With r²SCAN, we obtain for Ru3PtAl4 (R-3m, #166) a principal component of the electric field gradient at the platinum site of 3.64 ×10²¹ V/m² and an asymmetry parameter η of the Pt EFG tensor of 0.00.

With r²SCAN, we obtain for SrOsF6 (P-1) a magnitude of e²qQ/h at the Os site of 734 MHz and a highest pure quadrupole resonance frequency of osmium of 367 MHz.

Calculations on Cs2K2Au2O (C2/m, #12) with r²SCAN yield an asymmetry parameter η of the O EFG tensor of 0.12.

Calculations on ScZrFeRh (P4mm) with r²SCAN yield a Curie–Weiss temperature of 292 K.

With r²SCAN, we obtain for the 197Au Mössbauer spectrum of Ba3AgAu2 (Cmmm) an Au quadrupole splitting of -0.27 mm/s, a principal component of the electric field gradient at the gold site of -2.52 ×10²¹ V/m² and an asymmetry parameter η of the Au EFG tensor of 0.40.

Calculations on the 197Au Mössbauer spectrum of Ba2PtAuAl4 (Amm2, #38) with r²SCAN yield an Au quadrupole splitting of 1.85 mm/s, a principal component of the electric field gradient at the gold site of 17.0 ×10²¹ V/m² and an asymmetry parameter η of the Au EFG tensor of 0.40.

With r2SCAN+rVV10 with HSE06 band edges, we obtain for substitutional manganese on the lanthanum site in La4N2Se3 (C2/c, #15) (Wyck. 8f, x/a = 0.16, y/b = 0.42, z/c = 0.57) (remark: further charges may be stable) a (3+/2+) thermodynamic transition level above the valence band edge of 0.39 eV.

Calculations on Ti on Zr's site in Pb2ZrTiO6 (P4mm) (in the growth that favours it most) with r2SCAN with HSE06 band edges yield a formation energy in the 0 charge state with the Fermi level at the valence band maximum of -0.03 eV.

With r²SCAN, we obtain for Sr3Ir2Sn2 (Pbcm, #57) a principal component of the electric field gradient at the iridium site of 26.2 ×10²¹ V/m², an asymmetry parameter η of the Ir EFG tensor of 0.98, a magnitude of e²qQ/h at the Ir site of 517 MHz and a highest pure quadrupole resonance frequency of iridium of 297 MHz.

With HSE06 + SOC, we obtain for electrons in half-Heusler TiIrSb a (PF/τ)_max (300 K) of 32 ×10¹⁰ W/(m K² s), a (PF/τ)_max (600 K) of 68 ×10¹⁰ W/(m K² s) and a (PF/τ)_max (900 K) of 89 ×10¹⁰ W/(m K² s).

Calculations on IrPtGe6S2 (P-1, #2) with r²SCAN yield a principal component of the electric field gradient at the iridium site of 17.7 ×10²¹ V/m², an asymmetry parameter η of the Ir EFG tensor of 0.32, a magnitude of e²qQ/h at the Ir site of 349 MHz and a highest pure quadrupole resonance frequency of iridium of 177 MHz.

Calculations on the 193Ir Mössbauer spectrum of Mg4IrPdSi2 (P-6m2) with r²SCAN yield an Ir quadrupole splitting of 1.50 mm/s, a principal component of the electric field gradient at the iridium site of 9.74 ×10²¹ V/m² and an asymmetry parameter η of the Ir EFG tensor of 0.00.

With HSE06 + SOC, we obtain for holes in NiGeS3 (C2/m, #12) an absolute Seebeck coefficient S(T = 300 K) at doping level N = 1e+18 cm⁻³ of 594 uV/K, an absolute Seebeck coefficient S(T = 300 K) at doping level N = 1e+19 cm⁻³ of 396 uV/K, an absolute Seebeck coefficient S(T = 300 K) at doping level N = 1e+20 cm⁻³ of 204 uV/K and an absolute Seebeck coefficient S(T = 300 K) at doping level N = 1e+21 cm⁻³ of 44 uV/K.

With r2SCAN+U, we obtain for EuAl2Se2S2 (Cccm) a Curie–Weiss temperature of -3.4 K.

Calculations on substitutional magnesium on the indium site in La3InO6 (Cmc21, #36) (in the growth environment that most promotes this defect) with r2SCAN with HSE06 band edges yield a defect formation energy at mid-gap of 0.33 eV.

Calculations on FeRh3 (I4/mmm, #139) with r2SCAN + SOC yield a MAE/V of 0.088 MJ/m³ and an E_MCA of 0.030 meV per magnetic atom.

With HSE06 + SOC, we obtain for holes in pyroxene CaZnGe2O6 an absolute Seebeck coefficient S(T = 300 K) at doping level N = 1e+18 cm⁻³ of 695 uV/K, an absolute Seebeck coefficient S(T = 300 K) at doping level N = 1e+19 cm⁻³ of 496 uV/K, an absolute Seebeck coefficient S(T = 300 K) at doping level N = 1e+20 cm⁻³ of 300 uV/K and an absolute Seebeck coefficient S(T = 300 K) at doping level N = 1e+21 cm⁻³ of 119 uV/K.

Calculations on BaSnTe2 (P21/c, #14) with r2SCAN+rVV10 shifted to the HSE06 gap yield a direct optical absorption coefficient α at λ = 589 nm of 6.6 per μm.

Calculations on substitutional fluorine on the oxygen site in Ba5SrO6 (C2/m, #12) (8j site at (0.24, 0.34, 0.74), most favorable growth conditions for the defect) with r2SCAN with HSE06 band edges (remark: further charges may be stable) yield a formation energy in the 0 charge state with the Fermi level at the valence band maximum of 0.31 eV.

With r2SCAN + SOC, we obtain for Y2Cu2O2SeS (P4mm, #99) a conductivity-to-relaxation-time ratio (undoped, a direction, 900 K) of 9.8e-05 ×10¹⁸ per Ω m s and a ratio of c-axis electrical conductivity to relaxation time at 900 K without doping of 3.7e-05 ×10¹⁸ per Ω m s.

Calculations on the 193Ir Mössbauer spectrum of Ca2IrCuAl (Imm2, #44) with r²SCAN yield an Ir quadrupole splitting of -3.66 mm/s, a principal component of the electric field gradient at the iridium site of -22.2 ×10²¹ V/m² and an asymmetry parameter η of the Ir EFG tensor of 0.66.

Calculations on holes in 3R-CaGe2 (R-3m) with HSE06 + SOC yield an absolute Seebeck coefficient S(T = 900 K) at doping level N = 1e+18 cm⁻³ of -48 uV/K, an absolute Seebeck coefficient S(T = 900 K) at doping level N = 1e+19 cm⁻³ of -48 uV/K, an absolute Seebeck coefficient S(T = 900 K) at doping level N = 1e+20 cm⁻³ of -43 uV/K and an absolute Seebeck coefficient S(T = 900 K) at doping level N = 1e+21 cm⁻³ of 21 uV/K.

Calculations on MgFeP4O12 (C2/c, #15) (absolute temperature 300 K) with r2SCAN+U yield a phonon frequency at which cumulative κ_lat reaches 90% of the total of 211 1/cm.

Calculations on V on Hf's site in Hf3GeO8 (I-42m) (site 4d at 0 0.5 0.25, in the growth that favours it most) with r2SCAN with HSE06 band edges yield a formation energy in the +1 charge state with the Fermi level at the valence band maximum of -2.19 eV, a formation energy in the 0 charge state with the Fermi level at the valence band maximum of 0.41 eV, a formation energy in the -1 charge state with the Fermi level at the valence band maximum of 3.60 eV, a formation energy in the -2 charge state with the Fermi level at the valence band maximum of 8.63 eV and a formation energy in the -3 charge state with the Fermi level at the valence band maximum of 14.50 eV.